Calculated properties

1. Cu(111) substrate under thermal ALD of Cu (Cu(hfac)(cod) dose, then H₂O), doses: 10 Pa for 2 s then 100 Pa for 10 s, with 5 s purges, cod: 1,5-cyclooctadiene, hfac: hexafluoroacetylacetonate: a mean-field microkinetic model on RPBE//rev-vdW-DF2 (worse than guessing on published processes) (remark: this model missed its lab check; the precursor already loosens a ligand as it lands; the model has no sink for the precursor's carbon, so any that stays limits growth; saturation is unsure, as dense layers rebuild the surface; no growth of Cu; that may be false, as this functional puts deposition too far uphill) net Cu growth per cycle (100 °C) 0.00 atoms/nm², net Cu growth per cycle (200 °C) 0.00 atoms/nm², net Cu growth per cycle (300 °C) 0.00 atoms/nm², net Cu growth per cycle (400 °C) 0.00 atoms/nm²